With r2SCAN+rVV10, we obtain for Gd6NiTe2 (P-62m) a net spin moment of 5.26 μ_B/atom.